DFT results

| Compound | Symmetry | System | Functional | Remark | Result |
|---|---|---|---|---|---|
| CuAu-I ordered InGaAs2 | P-4m2 | Si on In's site next to Sn on In's site, an ordered alloy | r²SCAN | - | binding energy (positive if they attract) (Si_In(+1) + Sn_In(+1) → Si_In–Sn_In(+2)) -0.25 eV |
| 2H-aluminum nitride | - | (Li(Al)–Sc(Al)) defect complex | PBE0 | - | binding energy (positive if they attract) (Li_Al(+1) + Sc_Al(0) → Li_Al–Sc_Al(+1)) 0.06 eV; binding energy (positive if they attract) (Li_Al(0) + Sc_Al(0) → Li_Al–Sc_Al(0)) 0.10 eV; binding energy (positive if they attract) (Li_Al(-1) + Sc_Al(0) → Li_Al–Sc_Al(-1)) 0.08 eV; binding energy (positive if they attract) (Li_Al(-2) + Sc_Al(0) → Li_Al–Sc_Al(-2)) 0.13 eV |
| B4 zinc oxide | - | (Cl(O)–Sn(Zn)) defect complex | HSE06 | - | binding energy (positive if they attract) (Cl_O(+1) + Sn_Zn(+2) → Cl_O–Sn_Zn(+3)) -1.22 eV; binding energy (positive if they attract) (Cl_O(+1) + Sn_Zn(+1) + e⁻ → Cl_O–Sn_Zn(+1)) -0.42 eV |
| InGaZnO4 | P2/m | N on O's site next to a vacancy of In, an ordered alloy | HSE06 | N_O–v_In(+2) may not be converged; the host may rearrange around N_O(+2); the host may rearrange around v_In(0) | binding energy (positive if they attract) (N_O(+2) + v_In(0) → N_O–v_In(+2)) 5.99 eV |
| monoclinic ZrO2 | P21/c | Si on Zr's site next to a vacancy of O | HSE06 | some electrons of Si_Zr(-2) may be the host's own | binding energy (positive if they attract) (Si_Zr(-2) + v_O(0) → Si_Zr–v_O(-2)) 0.76 eV |
| monoclinic HfO2 | P21/c | Ca on Hf's site next to interstitial Cu | HSE06 | - | binding energy (positive if they attract) (Ca_Hf(-1) + Cu_i(+2) → Ca_Hf–Cu_i(+1)) 1.59 eV; binding energy (positive if they attract) (Ca_Hf(-2) + Cu_i(+2) → Ca_Hf–Cu_i(0)) 1.40 eV; binding energy (positive if they attract) (Ca_Hf(-2) + Cu_i(+1) → Ca_Hf–Cu_i(-1)) 0.78 eV; binding energy (positive if they attract) (Ca_Hf(-2) + Cu_i(-1) → Ca_Hf–Cu_i(-3)) 0.11 eV |
| Si2N2O (disilicon dinitride oxide) | No. 36 | (F(O)–Vac(O)) defect complex | HSE06 | - | binding energy (positive if they attract) (Fermi level at the valence band's top) -0.90 eV; binding energy (positive if they attract) (Fermi level at mid-gap) 0.02 eV; binding energy (positive if they attract) (Fermi level at the conduction band's bottom) -0.49 eV |
| diamond cubic silicon | No. 227 | (C(Si)–C(Si)) defect complex | r²SCAN | - | binding energy (positive if they attract) (C_Si(0) + C_Si(0) → C_Si–C_Si(0)) -1.26 eV |